{"compound": "SiO₂(0.7 nm)/HfO₂(2.4 nm)/WC heterostructure whose capping and oxygen planes respectively contain 1 Sc and 3 N atoms", "method": "Tsu-Esaki tunnelling with the PBEsol/HSE06 barrier and PBEsol band mass", "log10(J_G) [A/cm²]": -6.91}